{"formula": "Ti3Sb", "sg": "Pm-3n", "xc": "DFT (PBEsol)", "remark": "without LO-TO splitting", "top zone-centre optical mode [1/cm]": 305}
{"formula": "YAlN2", "sg": "P3m1", "xc": "DFT (PBEsol)", "remark": "without LO-TO splitting", "top zone-centre optical mode [1/cm]": 707}